DFT results

Calculations on the Si–O bond-breaking step in the wet etching of SiO2 (modeled by the Si(OSiH3)2F-OSiH3 cluster) by aqueous HO2⁻ with retention of the etchant's O–O bond (3 extra explicit H2O, [etchant] = 1 M, associative pathway) with r2SCAN-D4/SMD//B3LYP-D4 (remark: this method missed its lab check; another of the molecules may react from a side branch more easily) yield a Gibbs energy barrier at 25 °C (largest rise from the reactants or any minimum reached first) of 61.7 kJ/mol and a log10 of the Eyring rate per bond in s⁻¹ (25 °C, 1 mol/L of etchant) of 2.0. Calculations on Si–O bond cleavage in the low-k organosilicate cluster model Si(OSiH3)(CH3)2–OSiH3 by HF with H3PO4 in aqueous solution (1 M pre-complexed etchant, +3 explicit H2O, associative route) with LC-ωPBE-D3(BJ)/SMD//B3LYP-D4 (remark: this method missed its lab check) yield a Gibbs energy barrier at 25 °C (largest rise from the reactants or any minimum reached first) of 83.6 kJ/mol and a log10 of the Eyring rate per bond in s⁻¹ (25 °C, 1 mol/L of preassociated etchant) of -1.9. Calculations on Ge-Si bond breaking by HF(aq) in SiGe modeled as a GeH2F-SiH3 cluster (3 extra explicit H2O, [etchant] = 1 M, direct route, no adduct) with ωB97M-V/SMD//B3LYP-D4 (remark: this method missed its lab check; ωB97M-V's barriers for Ge and SiGe are far above those from measured etch rates) yield a Gibbs energy barrier at 25 °C (largest rise from the reactants or any minimum reached first) of 159.3 kJ/mol, a log10 of the Eyring rate per bond in s⁻¹ (25 °C, 1 mol/L of etchant) of -15.1 and a log10 of the second-order Eyring rate constant per bond in L mol⁻¹ s⁻¹ (25 °C, dilute limit) of -15.1. With ωB97M-V/SMD//B3LYP-D4, we obtain for the aqueous oxidation of the Si-Si bond of Si(OH)3-SiH2BH3⁻ (a cluster model of boron-doped silicon) by HO2⁻ (stepwise oxidative pathway, 1 M etchant, 3 added explicit waters) (remark: this method missed its lab check; continuum solvation is poor at so high a charge) a Gibbs energy barrier at 25 °C (largest rise from the reactants or any minimum reached first) of 52.5 kJ/mol, a log10 of the Eyring rate per bond in s⁻¹ (25 °C, 1 mol/L of etchant) of 3.6 and a log10 of the second-order Eyring rate constant per bond in L mol⁻¹ s⁻¹ (25 °C, dilute limit) of 3.6. Calculations on water-induced Hf–N bond breaking at an oxidized hafnium nitride surface under aqueous conditions (cluster model: HfF3-NH2) (pure-water hydrolysis, 3 explicit water molecules added) with r2SCAN-D4/SMD//B3LYP-D4 (remark: this method missed its lab check; the metal has fewer neighbors than in many solids, so may react far more easily than its film; the metal may hold too few waters; ωB97M-V's barriers on metals are below measured ones) yield a Gibbs energy barrier at 25 °C (largest rise from the reactants or any minimum reached first) of 44.0 kJ/mol and a log10 of the Eyring rate per bond in s⁻¹ (25 °C, in pure water) of 5.1. With ωB97M-V/C-PCM//B3LYP-D4, we obtain for the oxidation of the SiGe model compound Si(GeH3)3–H at the Si–H bond with ClO⁻ in aqueous solution (extra explicit H2O: 3, etchant: 1 M, path: alternative to the lowest found, mechanism: one-step oxidation) (remark: this method missed its lab check; only the oxidant's O transfer was searched, and its Cl transfer may be much faster) a Gibbs energy barrier at 25 °C (largest rise from the reactants or any minimum reached first) of 91.9 kJ/mol. Calculations on the cluster-model (Si10, H-capped, (111)-like) corner SiH-Si bond under oxidation by H2O2 with NH3 in aqueous solution (stepwise oxidation, alternative to the lowest path found, 3 added explicit waters, 1 M preassembled etchant) with ωB97M-V/SMD//B3LYP-D4 (remark: this method missed its lab check) yield a Gibbs energy barrier at 25 °C (largest rise from the reactants or any minimum reached first) of 91.1 kJ/mol. With LC-ωPBE-D3(BJ)/SMD//B3LYP-D4, we obtain for Ti-O bond breaking by HCl(aq) in TiO2 modeled as a Ti(OH)2F-OTi(OH)3 cluster (route starting with metal binding of the new group, in 1 M pre-associated etchant with 3 extra explicit solvent waters) (remark: this method missed its lab check; a lower path may exist; the metal has fewer neighbors than in many solids, so may react far more easily than its film; the metal may hold too few waters; ωB97M-V's barriers on metals are below measured ones; forms with a further bridge, which can be much lower, were left out) a Gibbs energy barrier at 25 °C (largest rise from the reactants or any minimum reached first) of 47.2 kJ/mol and a log10 of the Eyring rate per bond in s⁻¹ (25 °C, 1 mol/L of preassociated etchant) of 4.5. With ωB97M-V/C-PCM//B3LYP-D4, we obtain for Si(CH3)(OH)2–OSiH3 + H3PO4 (aqueous Si–O cleavage, low-k organosilicate cluster model) (1 additional explicit water molecule(s), etchant 1 mol/L, associative pathway) (remark: this method missed its lab check) a Gibbs energy barrier at 25 °C (largest rise from the reactants or any minimum reached first) of 97.4 kJ/mol and a log10 of the Eyring rate per bond in s⁻¹ (25 °C, 1 mol/L of etchant) of -4.3. Calculations on the aqueous oxidation of the In-As bond of In(OH)2(H2O)-AsH2 (a cluster model of InAs) by H2O2 (6 further explicit waters, etchant at 1 mol/L, an alternative to the lowest path found, multistep oxidation) with ωB97M-V/SMD//B3LYP-D4 (remark: this method missed its lab check; probably too high, as this functional overestimates saddles with a long O-O bond; the metal has fewer neighbors than in many solids, so may react far more easily than its film; the metal may hold too few waters; ωB97M-V's barriers on metals are below measured ones) yield a Gibbs energy barrier at 25 °C (largest rise from the reactants or any minimum reached first) of 126.0 kJ/mol. With LC-ωPBE-D3(BJ)/SMD//B3LYP-D4, we obtain for the breaking of the silicon–oxygen bond of Si(OSiH3)(OH)F-OSiH3, a cluster mimicking SiO2, by the F⁻ anion with the NH4⁺ cation in water (associative route in 1 M pre-associated etchant with 3 extra explicit solvent waters, an alternative to the lowest-lying route located) (remark: this method missed its lab check) a Gibbs energy barrier at 25 °C (largest rise from the reactants or any minimum reached first) of 75.9 kJ/mol. Calculations on acetic-acid cleavage of the Si–N bond in SiF3–N(SiH3)2 (Si3N4 cluster model) in aqueous solution (3 extra explicit H2O, [etchant] = 1 M, associative pathway) with r2SCAN-D4/SMD//B3LYP-D4 (remark: this method missed its lab check; another of the molecules may react from a side branch more easily; ωB97M-V's Si-N barriers are far below those from measured etch rates) yield a Gibbs energy barrier at 25 °C (largest rise from the reactants or any minimum reached first) of 35.5 kJ/mol and a log10 of the Eyring rate per bond in s⁻¹ (25 °C, 1 mol/L of etchant) of 6.6.